Calculated properties

Q: What does DD-r2SCANH with spin-orbit coupling give for LaSbS3 (space group P21/c)?
A: The calculated band gap is 2.64 eV.

Task: estimate the hybrid DFT (HSE06) result for InYBa2Te5 (space group Cmc2_1, No. 36).
Answer: formation energy -1.53 eV per atom

Task: estimate the DFT (r2SCAN) result for Y3Al4 (space group Cmcm).
Answer: net magnetic moment 0.00 μB per atom

Task: estimate the DFT (r2SCAN) result for a Ga4Nb2Dy(112) slab (space group I4/mmm, No. 139).
Answer: surface energy 1.68 J/m²

Task: estimate the hybrid DFT (HSE06) result for CaMg5P4 (space group P-3m1).
Answer: volume 20.4 Å³ per atom

Task: estimate the DFT (r2SCAN) result for a GaZn2CuS4(100) slab (space group I-4, No. 82).
Answer: surface energy 1.09 J/m²

Task: estimate the DFT (r2SCAN) result for Ho3Ag4Sn4 (space group Immm).
Answer: density 9.24 g/cm³, energy above competing phases 17 meV/atom and states at Fermi level 0.21 per eV per atom

Task: estimate the a learned potential, harmonic, on a structure that the potential relaxed and DFT didn't result for beta-Sn5Ti6.
Answer: lowest optical phonon at Γ (negative if imaginary) by a learned potential 60 cm⁻¹, highest phonon at Γ without the LO shift by a learned potential 305 cm⁻¹, lowest phonon among the waves that double the cell (negative if imaginary) by a learned potential 53 cm⁻¹, most imaginary phonon (negative, or 0 if there is none) by a learned potential 0 cm⁻¹, top of the phonon spectrum by a learned potential 305 cm⁻¹ and mean phonon frequency by a learned potential 169 cm⁻¹

Task: estimate the DFT (r2SCAN) result for a Ti2Sc2N3(201) slab (space group C2/m, No. 12).
Answer: surface energy 1.64 J/m²

Task: estimate the r2SCAN+rVV10 result for EuKAsSe3 (space group P2_1/c, No. 14) (remark: the magnetic order is undecided).
Answer: largest atomic moment 6.81 μB, magnetisation 0.49 T and lead of parallel spins over the best other order 0.0 meV per magnetic atom

Task: estimate the r2SCAN+rVV10 result for a RuTaB(100) slab (space group Pmma, No. 51).
Answer: surface energy 3.49 J/m²

Q: What does DFT (r2SCAN) give for ordered In1.5Al0.5O3 (space group Ia-3, No. 206)?
A: The bulk modulus is 181 GPa.